the reaction Ru(PhEt)(chd)* + O* → Ru(chd)* + cyclo[C(CH2CH3)(O)CHCHCHCHCH]* on Ru(0001) precovered with 7.5 O per nm² (1.59 nm² cell, PhEt: ethylbenzene, chd: 1,3-cyclohexadiene) was studied in optB88-vdW//rev-vdW-DF2 (remark: the same calculation in rev-vdW-DF2 missed its lab check on clean surfaces' barriers; the clean surface's value is doubtful; only an estimate, as no saddle converged; the clean surface's cell may differ in width; it binds differently on the clean surface), where its transition-state energy relative to that on the clean surface, both referenced to the gas phase equals 0.79 eV. Within rev-vdW-DF2, the reaction MoOCl4* → MoOCl3* + Cl* on Mo(110) precovered with 10.7 Si per nm² (1.12 nm² cell) (remark: this method missed its lab check on clean surfaces' barriers; the clean surface's value is doubtful) is found to have a transition-state energy relative to that on the clean surface, both referenced to the gas phase of 3.79 eV. the reaction Ir(MeCp)(chd)* → Ir(cyclo[CH2CHCHCHCHCH])(MeCp)* + H* on Ir(111) precovered with 5.6 NH per nm² (1.61 nm² cell, chd: 1,3-cyclohexadiene) was studied in RPBE//rev-vdW-DF2 (remark: the layer has a lower arrangement that the search missed; the search may have missed a lower arrangement of the layer; it binds differently on the clean surface), where its transition-state energy relative to that on the clean surface, both referenced to the gas phase equals 1.40 eV. the ALD surface step Rh(CH2CHCH2)3* + O* → Rh(CH2CHCH2)2* + CH2CHCH2O* on Rh(111) with 10.2 nm⁻² of preadsorbed O (1.57 nm² of surface per periodic cell) was studied in rev-vdW-DF2 (remark: this method missed its lab check on clean surfaces' barriers; only an estimate, as no saddle converged; the clean surface's cell may differ in width; the clean surface's value is doubtful; it binds differently on the clean surface), where its transition-state energy relative to that on the clean surface, both referenced to the gas phase equals 1.80 eV. Within RPBE//rev-vdW-DF2, the reaction Ni(iPr-amd)2* → Ni(CH3CH(CH2)NC(CH3)NCH(CH3)CH3)(iPr-amd)* + H* on Al/Ni-terminated NiAl(110) precovered with 2.4 CH3 per nm² (1.64 nm² cell, iPr-amd: N,N'-diisopropylacetamidinate) (remark: the clean surface was searched harder than the layer; it binds differently on the clean surface) is found to have a transition-state energy relative to that on the clean surface, both referenced to the gas phase of 0.85 eV.